reaction of the F⁻ anion with the silicon nitride model compound SiF3-NHSiH3 to break the Si–N bond under aqueous conditions, with 3 extra explicit water molecules and 1 M etchant, via an associative route / ωB97M-V/SMD//B3LYP-D4 (remark: this method missed its lab check; ωB97M-V's Si-N barriers are far below those from measured etch rates) / gas-phase electronic contribution to ΔG‡ at 25 °C: 73.8 kJ mol⁻¹ / ΔΔG‡_solv (continuum model, 25 °C): -27.0 kJ mol⁻¹ / ZPE correction to the activation free energy at 25 °C: -6.9 kJ mol⁻¹ / thermal enthalpy term in the activation free energy at 25 °C: -7.1 kJ mol⁻¹ / ΔG‡ − ΔH‡ at 25 °C (entropic term, −TΔS‡): 16.9 kJ mol⁻¹
gaseous NiCpH, name: (cyclopentadienyl)hydridonickel / ωB97M-V//ωB97X-D3(BJ) (remark: spin-contaminated) / C(2p) character of the hole left by vertical ionisation: 63 % / Ni(3d) character of the hole left by vertical ionisation: 16 % / Ni(4s) character of the hole left by vertical ionisation: 11 % / H(1s) character of the hole left by vertical ionisation: 8 % / root-mean-square orbital radius r_rms of the electron removed by vertical ionization: 1.9 Å
Al(N(CH3)2)I2 adsorbed on Al/Sc-terminated Al3Sc(111) / rev-vdW-DF2 / vibrational zero-point energy change accompanying adsorption: 0 eV / q_ads (Bader): -0.84 e / ΔΦ (after minus before adsorption) at one adsorbate per 1.16 nm²: -0.18 eV / highest-frequency harmonic mode of the adsorbate: 2990 1/cm
SiH3N(CH3)2* dissociation to N(CH3)2* and SiH3* on the silicon-terminated hexagonal MoSi2(10-11) surface / harmonic transition-state theory on RPBE//rev-vdW-DF2 / log10 kb (s⁻¹ per site, unit coverages) at 300 °C: 1.2 / log10 of the reactive sticking coefficient at 300 °C: -13.1
the gas-phase dissociative ionization e⁻ + AlCl3(AsH3) → AlCl3 + AsH3⁺ + 2 e⁻ / PBE0-D3(BJ)//ωB97X-D3(BJ) (remark: not checked against measurements) / 0 K thermochemical limit for the reaction: 10.41 eV
SiH4 adsorbed on chlorinated α-Al2O3(0001), with 5.1 terminal Cl and 5.1 bridging OH per nm², coverage 0.73 per nm², intact / ωB97M-V//r2SCAN+rVV10 (remark: not checked against measurements) / ΔE_ads (negative means binding): -0.25 eV
bare Ru(0001), reaction Hf(NMe2)4 → Hf(NMe2)3* + NMe2* (Hf(NMe2)4 = tetrakis(dimethylamido)hafnium) at a full inhibitor layer of butanal (bound by butanal → C4H7O* + ½ H2; 3.8 per nm²), less one molecule per cell,, 1.57 nm² cell, gas at 10 Pa / transition-state theory on rev-vdW-DF2//r2SCAN+rVV10 (remark: not checked against measurements; a higher saddle may lie on the way; the inhibitors move aside, over an unknown barrier; with estimated vibrations) / lg(k/s⁻¹) for the reaction starting from the adsorbed state, 250 °C: 12.5
H_i in a-Ga-Zn-O (Ga:Zn = 2:1), sample #1, 168 atoms / HISS + transition-state theory with r2SCAN prefactors (remark: a learned potential made the glass; the activation energy is too high, to judge by measurements; the highest saddle's energy is only estimated) / effective activation energy of defect diffusion, charge state +1, 100 to 400 °C: 1.59 eV / log10 of the pre-exponential factor of the diffusion coefficient in cm²/s, q = +1, from 100 to 400 °C: 0.2